First-principles data

GGA-PBE gives an isolated sheet of ordered TiSiS<sub>2</sub>Te<sub>0.5</sub>Se<sub>1.5</sub> a density of states within about 0.2 eV of the Fermi level of 0.267 states/eV per atom.